crystal  symmetry  method  remark  result
yttrium scandium molybdenum oxide Y7Sc24MoO48  #148  r2SCAN  the magnetic order is undecided  largest atomic magnetic moment 1.70 μB; magnetization 0.03 T; energy change from FM to the most stable non-FM ordering 0.0 meV per magnetic atom
Ag11ZnV12F72  C2/m  r2SCAN  -  mean atomic volume 14.9 Å³ per atom